Simulation summary

When Hg1 Na2 Si1 Te4 (I-4) is calculated with r2SCAN+rVV10, the volume is 34.3 Å³ per atom.